First-principles data

| compound | space group | system | theory | remark | result |
|---|---|---|---|---|---|
| m-zirconia | - | Ir_Zr defect, total spin moment of 3 μB in the +2 charge state and 2 μB in the +1 charge state | hybrid DFT (HSE06) | the spin is unsure; such energies were too low in their lab check | vertical optical emission energy, conduction band to defect, charge +2 before capture 3.32 eV; vertical photoionization energy for electron emission from charge state +1 5.01 eV |
| melt-quenched W₂N film of about 10 Å thickness between two fcc Rh(111) crystals | - | lowest-energy of 3 small samples, listed bottom to top, close-packed rows parallel, both leads aligned | PBEsol + Landauer transport | the same calculation in r2SCAN missed its lab check on sharp joins of pure metals; a learned potential made the glass | RA 2.63 fΩ m²; average electron reflection coefficient 85.2 %; Landauer G/A 0.3246 ×10¹⁵ S/m² |
| m-hafnium oxide | - | nearest-neighbor In_Hf–Nb_Hf pair, total spin moment of 0 μB in the 0 charge state and 1 μB in the -1 charge state | HISS | the host also self-traps holes; such values missed their lab check | PL band width W(0 K) for hole capture by the -1 state 0.59 eV |
| vapor-phase oxidative addition (OA) step IrH(CO)₃ + CH₄ → IrH₂(CH₃)(CO)₃ | - | - | ωB97X-D3(BJ) | - | Hirshfeld charge on Ir in the product 0.05 e |
| amorphous In-Ga-Zn oxide (In:Ga:Zn = 5:1:3) | - | Ga atom (neighbours O at 1.80, 1.85, 1.87 and 1.89 Å; nearest metal Ga at 3.25 Å; 2.45 Å from the defect) at interstitial H (charge +1; as a hydroxyl; nearest metals In at 2.5 Å, Ga at 2.5 Å, Zn at 2.9 Å, In at 2.9 Å and In at 3.1 Å) | LAK ΔSCF on r²SCAN geometries | not checked against measurements; a learned potential made the glass; includes a lasting rearrangement of the glass; without the cell's charged background, about 0.2 eV higher per unit of positive charge | Ga 2p BE shift vs. mean Ga BE of the defect-free film 0.32 eV |
| amorphous In2O3 | - | O atom (bonded to 5 In at 2.22 to 2.52 Å), defect-free, quenched sample 6 | DFT (r2SCAN) | such values missed their lab check; a learned potential made the glass | NQCC C_Q for ¹⁷O -2.85 MHz; EFG asymmetry parameter η 0.54 |
| hydrolysis of Si-O in Si(OH)₃-OH by water with HF assisting, in aqueous solution | - | 3 additional explicit H₂O, etchant at 1 mol L⁻¹, associative reaction path | r²SCAN-D4/SMD//B3LYP-D4 | this method missed its lab check; in ωB97M-V/SMD it lies below a neighboring minimum, so is no barrier from that side | ΔG‡(TS2, H transfer) measured from the separated reactants at 25 °C 64.1 kJ/mol; Gibbs free energy change at 25 °C from the isolated reactants to the third transition state (transfer of hydrogen) 65.2 kJ/mol; relative Gibbs free energy of transition state 4 at 25 °C (Si–O bond cleavage and H transfer, separated reactants = 0) 59.0 kJ/mol |
| 4H-silicon carbide | P6₃mc, No. 186 | nearest-neighbor P_C–V_C pair, C(h)–C(h) pair, M = 1 μB (q = 0), M = 0 μB (q = -1) | DFT (r2SCAN) | one charge is never the lowest (negative U); such values missed their lab check | relaxation energy in charge state 0, from the equilibrium geometry of charge state -1 0.55 eV; SHR in charge state 0, from the geometry of charge state -1 17; effective harmonic phonon energy of the q = 0 potential energy curve in the 0/-1 configuration coordinate diagram 28 meV; relaxation energy in charge state -1, from the equilibrium geometry of charge state 0 0.68 eV; SHR in charge state -1, from the geometry of charge state 0 18; effective harmonic phonon energy of the q = -1 potential energy curve in the 0/-1 configuration coordinate diagram 34 meV |
| bare Cu(111) | - | one impact of a neutral 25 eV Kr atom, incident along the normal, on a line that passes 0.71 Å from Cu at the top and 1.90 Å from Cu at the top, slab at 0 K, at the moment of the greatest force on the projectile | RPBE on r²SCAN geometries | not checked against measurements; one trajectory, not a mean | E_pot relative to the resting slab plus the isolated projectile 12.23 eV |
| gas-phase reaction Cu(nacnac)(PF3) → Cu(nacnac) + PF3 | - | nacnac: N,N'-dimethyl-2,4-pentanediiminato | a collision-limit estimate on CCSD(T)//PBE0-D3(BJ) | not checked against measurements | log10 of an upper bound on the high-pressure rate constant in s⁻¹ at 300 °C 7.9 |
| In interstitial in hydrogenated amorphous silicon carbonitride (a-SiCN:H, 21 at.% H) | - | mean over the most stable site of each cell | PBEsol on r²SCAN geometries | not checked against measurements; the glass is a bond-switching model; the guest binds to a flaw of the glass in some cells | transition level (3+/+) above Ev 0.04 eV |
| α-cristobalite SiO₂(101) surface with 4.9 single silanols/nm² | - | etch step (*O)3SiCl + HCl(g) + H2O(g) → (*O)2SiCl2 + *OH + H2O(g) (HCl breaking the Si-O back bond, with H2O as the proton's relay), periodic slab with a lateral area of 1.63 nm² | HSE06-D3(BJ)//r²SCAN+rVV10 with a ωB97M-V cluster correction | not checked against measurements; a better way to the gas may need less | energy required to desorb the volatile reaction product 0.34 eV |
| HfZrO4 | Pc | C on O's site next to Mg on Hf's site, polar orthorhombic phase, Hf and Zr in alternate (001) planes, charge -1, spin 1/2, on the O site with 2 Hf and 1 Zr at a mean 2.11 Å, about C1 symmetry, nucleus: Zr with 7 O at 2.02 to 2.28 Å and 1 C at 2.54 Å, 2.54 Å from the atom with the most spin | r²SCAN on HSE06 geometries | - | e²qQ/h (⁹¹Zr) 22.3 MHz; local spin population from Voronoi analysis 0.018 electrons |
| amorphous indium gallium oxide with an atomic In:Ga ratio of 3:1 | - | Ga atom (neighbours O at 1.86, 1.88, 1.90, 2.00 and 2.15 Å; nearest metal Ga at 2.96 Å; 2.19 Å from the defect) at an O vacancy (charge +2; the missing O was bonded to 3 In and 1 Ga; nearest metals In at 2.0 Å, In at 2.0 Å, Ga at 2.2 Å, In at 2.6 Å and Ga at 3.7 Å) | HSE06 ΔSCF on r²SCAN geometries | not checked against measurements; a learned potential made the glass; without the cell's charged background, about 0.2 eV higher per unit of positive charge | Ga 2p BE shift vs. mean Ga BE of the defect-free film 0.08 eV |
| Bi₃SbTe₆ | R3̄m, No. 166 | B_Te defect, ordered compound, not a random alloy, Wyckoff site 3a, 6 × Bi at d_avg = 3.26 Å, Δμi = 0 for every element i (relative to the pure element) | r²SCAN+rVV10 with HSE06 band edges | not checked against measurements | formation energy ΔEf with the Fermi level at the center of the bandgap 4.14 eV; lowest-formation-energy charge state at midgap -3 e |
| zircon (ZrSiO₄) | - | Nb_Zr defect | DD-RSH-CAM | less sure for a partly filled d or f shell; this method missed its lab check | donor level (+/0) above Ev 4.44 eV; donor level (+/0) below Ec 3.55 eV |
| bare (111)-oriented platinum surface | - | ordered monolayer of the phosphonic acid C12H27O3P (R-PO(OH)2 → RPO3* + H2, R = dodecyl), surface density 5 molecules per nm², 1 in each cell | rev-vdW-DF2 | - | N_gauche in the tails 0 per cell; ⟨N_bonds⟩ (molecule–surface) 3 per molecule; mean molecule–substrate oxygen–platinum bond distance 2.06 Å |
| hydroxylated cubic bixbyite Y₂O₃(111) (initial bridging OH density 3.1 nm⁻²) at an adsorbed HCl coverage of 1.0 nm⁻² | - | removal of one surface atom as H2O(g), lateral cell area of 1.94 nm² | rev-vdW-DF2//r²SCAN+rVV10 | not checked against measurements; a rebuilt layer, which a real surface needn't reach; an upper bound | E_removal (easiest site found, any ligands from the surface) 1.83 eV |
| zinc-blende gallium arsenide | - | nearest-neighbor N_As–Se_As pair, charge +1, Cs symmetry, local vibrational mode: the 3rd highest of 3 | HSE06 at r²SCAN's lattice | - | harmonic frequency calculated in the 64-atom host supercell with one k-point 448 cm⁻¹ |
| Al₇BN₈ | Cm, No. 8 | Pt_B defect, chemically ordered alloy | DFT (r2SCAN) | - | r_min(Pt–N), charge state q = +3 1.95 Å; Pt off-site displacement, q = +3 0.29 Å; r_min(Pt–N), charge state q = +2 2.01 Å; Pt off-site displacement, q = +2 0.31 Å; r_min(Pt–N), charge state q = +1 2.06 Å; Pt off-site displacement, q = +1 0.27 Å |
| α-Al2O3 | R-3c | interstitial Cu, net spin 1 μB at charge 0 and 0 μB at charge -1, in a metastable form at charge 0 | HISS | one charge is never the lowest (negative U); such values missed their lab check | relaxation energy in charge state 0, from the equilibrium geometry of charge state -1 2.48 eV; relaxation energy in charge state -1, from the equilibrium geometry of charge state 0 2.27 eV |
| Ge-Ge bond cleavage in Ge(GeH₃)(OH)₂-GeH₃ (a cluster model of germanium) by HF₂⁻ in aqueous solution | - | adduct-free direct pathway, 1 M etchant, 2 added explicit waters | ωB97M-V/SMD//B3LYP-D4 | this method missed its lab check; ωB97M-V's barriers for Ge and SiGe are far above those from measured etch rates | Gibbs free energy of activation ΔG‡ at 25 °C for the greatest climb from the reactants or any previously reached minimum 124.8 kJ/mol; lg(k/s⁻¹) per bond from Eyring theory at 25 °C and c(etchant) = 1 mol/L -9.1; decimal logarithm of the second-order Eyring rate coefficient per bond in dm³ mol⁻¹ s⁻¹ at 25 °C and infinite dilution -9.1 |
| reaction N₂O* → N₂* + O* on Ru(0001) precovered with 1.3 hfac per nm² | - | 1.59 nm² cell, hfac: hexafluoroacetylacetonate | optB88-vdW//rev-vdW-DF2 | the same calculation in rev-vdW-DF2 missed its lab check on clean surfaces' barriers; the clean surface's cell may differ in width | transition-state destabilization relative to the clean surface, both energies referenced to the gas (positive = less stable) 0.07 eV |
| a-InGaZnO (In:Ga:Zn = 1:3:6) | - | O atom (bonded to 1 In, 1 Ga and 1 Zn at 1.85 to 2.05 Å), defect-free, melt-quenched sample 6 | DFT (r2SCAN) | such values missed their lab check; a learned potential made the glass | NQCC C_Q for ¹⁷O 5.23 MHz; EFG asymmetry parameter η 0.66 |
| gaseous Fe(chd)(CO)3 | - | name: tricarbonyl(1,3-cyclohexadiene)iron | ωB97M-V//ωB97X-D3(BJ) | - | Fe 3d character of the excess-electron orbital in the rearranged anion 63 %; C 2p character of the excess-electron orbital in the rearranged anion 15 %; C 2s character of the excess-electron orbital in the rearranged anion 9 %; O 2p character of the excess-electron orbital in the rearranged anion 6 %; fraction of the rearranged anion's excess-electron orbital lying outside the occupied free-atom shells 5 %; root-mean-square radius of the orbital occupied by the excess electron in the rearranged anion 1.5 Å |
| MgF2(110) | - | ligand transfer F* + HCOOH → HCOO* + HF, which hands HCOO to a top Mg atom (originally bonded to 5 F), 1.58 nm² cell | transition-state theory on r²SCAN+rVV10 | this method missed its lab check on barriers; a lower path may exist | log10 of the kinetic constant in s⁻¹ for the adsorbed molecule passing over the barrier at 150 °C -1.6; log10 of the kinetic constant in s⁻¹ for the adsorbed molecule passing over the barrier at 250 °C 1.1; log10 of the kinetic constant in s⁻¹ for the adsorbed molecule passing over the barrier at 350 °C 2.9 |
| a-InGaZnO (In:Ga:Zn = 3:1:1) | - | In atom (bonded to 6 O; to 5 O without the defect; 3.03 Å from the defect) at an O vacancy (charge +2; the missing O was bonded to 3 In; nearest metals In at 2.4 Å, In at 2.5 Å, In at 3.0 Å, Zn at 3.1 Å and In at 3.2 Å) | LAK on r²SCAN geometries | such values missed their lab check, which had only other elements; a learned potential made the glass | ¹¹⁵In quadrupolar coupling constant C_Q -131 MHz |
| a-InGaZnO (In:Ga:Zn = 1:2:1) | - | O atom (bonded to 2 Ga and 1 Zn at 1.83 to 1.90 Å), defect-free, melt-quenched sample 7 | DFT (r2SCAN) | such values missed their lab check; a learned potential made the glass | NQCC C_Q for ¹⁷O 5.83 MHz; EFG asymmetry parameter η 0.45 |
| reaction Ni(CH2CHCH2)(Cp)* → Ni(CH2CHCH)(Cp)* + H* on Ni/Si-terminated NiSi(010) (axes b < a < c) | - | - | r²SCAN+rVV10//rev-vdW-DF2 | the same calculation in rev-vdW-DF2 missed its lab check | intrinsic activation energy of the surface step, from the adsorbed reactant 0.96 eV; transition-state level on the energy profile, with the gas-phase reactant as zero -2.14 eV |
| reaction NiCp2(g) → Ni(s) + 5/3 C6H6(g) | - | - | r²SCAN+rVV10//rev-vdW-DF2 | this method missed its lab check, putting depositions too far uphill | electronic energy change of the reaction, ΔE -1.95 eV; reaction Gibbs energy at 200 °C with all gaseous species at partial pressures of 1 bar -2.21 eV; reaction Gibbs energy at 300 °C with all gaseous species at partial pressures of 1 bar -2.27 eV; reaction Gibbs energy at 400 °C with all gaseous species at partial pressures of 1 bar -2.33 eV |
| the gas-phase reaction CH2CCHCHCHCCH → CH2CCHCCCCH + H2 | - | - | rev-vdW-DF2//PBE0-D3(BJ) | not checked against measurements | enthalpy of reaction at 298 K 163.3 kJ/mol |
| O-site Cl dopant in amorphous InGaZnO (In/Ga/Zn = 2/1/1) | - | on O site, pre-defect bond distances 1.94 Å to Zn and 2.12/2.14/2.19 Å to In | DD-PBE0 | a learned potential made the glass; not checked against measurements; one site in one model; includes a lasting rearrangement of the glass | Fermi level, counted upwards from the conduction band minimum, at which the ion takes two electrons and parts into a neutral O vacancy and a distant ion (charge +1) 0.26 eV |